DFT results

At the DFT (r2SCAN) level, Rh₇Pt₅ in #12 shows an average QTAIM charge of Rh of 0.15 e and an average QTAIM charge of Pt of -0.22 e.
At the DFT (r2SCAN) level, Y₈C₃Se₃S in #166 shows an abs. cross section per particle volume (small sphere in water, 400–700 nm) of 16 μm²/μm³ and an abs. cross section per particle volume (small sphere in water, 700–1350 nm) of 9.2 μm²/μm³.
At the r²SCAN+rVV10 level, SrZn3Sb3 in R-3 shows an average QTAIM charge of Sr of 1.41 e, an average QTAIM charge of Zn of 0.31 e and an average QTAIM charge of Sb of -0.78 e.
According to DFT (r2SCAN), Y8CuZn2 in C2/m has a ρλ along the worst axis of 74.7 ×10⁻¹⁶ Ω m² and a spin polarization of the current of -8 %.
According to DFT (r2SCAN), Zr₆Sn₂O in #128 has an abs. cross section per particle volume (small sphere in water, 400–700 nm) of 16 μm²/μm³ and an abs. cross section per particle volume (small sphere in water, 700–1350 nm) of 4.7 μm²/μm³.
At the r²SCAN+rVV10 level, PdH6C4O4 in P21/m shows an electron density-of-states effective mass of 11 m_0, an effective conduction band density of states (300 K) of 8.9e+20 cm⁻³, an energy distance from the lowest conduction band to the next of 0.33 eV, an effective mass (holes) of 1.1 m_0, a hole density-of-states effective mass of 6.1 m_0 and a 300 K effective density of valence-band states N_V of 3.7e+20 cm⁻³.
According to DFT (r2SCAN), Rb₃PuO₄(OH)₂·H₂O in #14 has a magnetic moment at the Pu site of 0.96 μB.
At the DFT (r2SCAN) level, La₃PtIn in #11 shows a mean Bader basin volume V_Bader of La of 27.2 Å3, a mean Bader basin volume V_Bader of Pt of 35.0 Å3 and a mean Bader basin volume V_Bader of In of 37.6 Å3.
At the DFT (r2SCAN) level, FePd₉Au₂ in #123 shows an E_f of -0.10 eV/atom.
At the hybrid DFT (HSE06) level, BaAl₂Se₄ in #87 shows a computed direct gap E_g^dir of 3.63 eV and a computed E_gap with SO coupling of 3.53 eV.
According to r²SCAN+U, SrFe2IrO6(O2) in P-1 has a largest sphere-integrated spin magnetic moment of 3.77 μB.
At the DFT (r2SCAN) level, Sc5Ir2Ga5 in Immm shows a shortest Ir–Ga distance of 2.49 Å, a shortest Ga–Ga distance of 2.53 Å and a shortest Sc–Ir distance of 2.75 Å.
According to DFT (r2SCAN), Al₂PuAmO₆ in #8 has a shortest Al–O distance of 1.88 Å, a shortest Pu–O distance of 2.42 Å and a shortest Am–O distance of 2.45 Å.
According to DFT (r2SCAN), TbVB₄ in #55 has an incompressibility of 216 GPa.
According to r²SCAN+rVV10, K2AgCl3F in Immm has a colour parameter L* of 38, a CIE 1976 a* coordinate of 20, a CIELAB b* of 26 and a CIELAB chroma C* of 33.
At the r²SCAN+rVV10 level, Rb₂TeCl₂F₄ in #139 shows a shortest Te–F distance of 2.06 Å, a shortest Te–Cl distance of 2.61 Å and a shortest Rb–F distance of 2.77 Å.
At the DFT (r2SCAN) level, Sc₅Co₂PdIn₂ in #127 shows a computed E_gap of 0.00 eV.
According to DFT (r2SCAN), DyNi₂P₂ in #139 has an average QTAIM charge of Dy of 1.64 e, an average QTAIM charge of Ni of -0.04 e and an average QTAIM charge of P of -0.78 e.
At the r²SCAN+rVV10 level, Y₂SnI₂ in #166 shows a 5p orbital population per I atom (occupied states) of 5.3 and a normalized first moment of the occupied I 5p projected density of states about the VBM of -3.98 eV.
At the DFT (r2SCAN) level, W₄Mn in #87 shows a tungsten electric field gradient (V_zz) of 6.51 ×10²¹ V/m², an EFG asymmetry parameter η at the W site of 0.59, a manganese electric field gradient (V_zz) of -0.41 ×10²¹ V/m², an EFG asymmetry parameter η at the Mn site of 0.00, a magnitude of the Mn quadrupole coupling constant of 3.26 MHz and a frequency of the uppermost Mn NQR line of 0.979 MHz.
At the r²SCAN+rVV10 level, RbZrP₂Se₇ in #5 shows a mean atomic volume of 28.8 Å3/atom.
According to r²SCAN + SOC, Sr3Y(BO3)3 in R-3 has a magnitude of the valence-band spin splitting of 0.00 meV, a valence-band spin-splitting coefficient α of 0.00 eV Å, an energy separation of the spin-split conduction bands of 0.00 meV and a spin-splitting parameter α of the conduction band of 0.00 eV Å.
At the DFT (r2SCAN) level, TaRhSi in #62 shows an intensity reflection coefficient at 450 nm of 49 %, an intensity reflection coefficient at 550 nm of 55 %, an intensity reflection coefficient at 633 nm of 57 % and an intensity reflection coefficient at 650 nm of 57 %.
At the DFT (r2SCAN) level, ZrRhPdAl in I-4m2 shows a zirconium 4d density of states at the Fermi energy per eV per zirconium atom of 0.30, a rhodium 4d density of states at the Fermi energy per eV per rhodium atom of 0.19, a palladium 4d density of states at the Fermi energy per eV per palladium atom of 0.14 and an aluminum 3p density of states at the Fermi energy per eV per aluminum atom of 0.21.